DFT results

SrBeAsH (P4/nmm) by r2SCAN meta-GGA → complexity factor with 10²⁰ holes per cm³ at 600 K 2.8, ratio of the best axis's power factor to that of a mix of grains, with electrons 1.36